First-principles data

| formula | space group | system | functional | theoretical energy gap [eV] |
|---|---|---|---|---|
| monoclinic Co$_{3}$PtNi$_{4}$ | Cm, monoclinic | - | HISS | 0.00 |
| Mg2Zn3S2O3 | P1 | - | CAM-B3LYP | 5.85 |
| tetragonal Pb$_{2}$CdS$_{3}$ | I4/mmm, tetragonal | ε$_{biax}$ = +1.5% in the (110) plane, all other strains zero | DSH | 1.06 |
| rhombohedral GeI$_{3}$ | R$\bar{3}$, rhombohedral | -1.5% (10$\bar{1}$0) biaxial strain | r2SCAN+D3(BJ) | 2.05 |
| CaTiAs2O8 | C2/m | on the lattice of CaTiP2O8 | HSE06 hybrid DFT | 4.00 |
| InVO$_{4}$-V | - | +2.4% (001) biaxial strain | DFT (PBEsol) | 1.62 |
| WRu6Ti5 | Cmmm | - | HSE06 hybrid DFT | 0.00 |
| cubic BaSrZrTiO$_{6}$ | F$\bar{4}$3m, cubic | uniaxial strain ε = +1.5% along [001] | rev-vdW-DF2 | 2.25 |
| tetragonal Nb$_{4}$CrMoB$_{4}$ | P4/m, tetragonal | - | HSE06 hybrid DFT | 0.00 |
| tetragonal Sc$_{6}$AlN$_{7}$ | I4/mmm, tetragonal | - | HSE06 hybrid DFT | 0.98 |
| 2H-TaS$_{2}$ | - | - | HISS+SOC | 0.00 |
| rhombohedral BaPtGe$_{2}$ | R$\bar{3}$m, rhombohedral | keeping the BaNiGe$_{2}$ lattice | BLYP | 0.00 |
| Fe5Co2Ni | Cmm2 | - | SOGGA | 0.00 |
| tetragonal Na$_{2}$Zn$_{2}$BiAs | P$\bar{4}$m2, tetragonal | - | AM05+SOC | 0.00 |
| tetragonal NpOs$_{2}$Si$_{2}$ | I4/mmm, tetragonal | - | HSE06 hybrid DFT | 0.00 |
| Cd3Hg5O8 | P1 | at 4 GPa | HSE06+D3(BJ) | 1.56 |
| monoclinic TaNO$_{2}$F$_{6}$ | C2/m, monoclinic | at p = 1 GPa | optPBE-vdW | 3.43 |
| rhombohedral SrB$_{2}$PbO$_{6}$ | R$\bar{3}$, rhombohedral | - | DFT (PBEsol) | 2.02 |
| tetragonal Y$_{4}$Rh$_{2}$Co$_{2}$BC | I4/mmm, tetragonal | uniaxial strain ε = -1.5% along [001] | HSE06 hybrid DFT | 0.00 |
| Pt$_{3}$S$_{2}$Te$_{2}$Se$_{2}$ | - | 2D slab | optB86b-vdW | 0.75 |
| rhombohedral NaHgN$_{3}$O$_{6}$ | R3, rhombohedral | - | BEEF-vdW | 0.83 |
| monoclinic Ba$_{2}$ZnAsBi | P2$_{1}$/m, monoclinic | -2% (010) biaxial strain | HSE06 hybrid DFT | 0.79 |
| tetragonal SnTe$_{2}$ | I4/mcm, tetragonal | keeping the PbTe$_{2}$ lattice | DFT-LDA | 0.00 |
| rhombohedral Sc$_{2}$S$_{2}$Se | R$\bar{3}$m, rhombohedral | - | SCAN+rVV10 | 2.14 |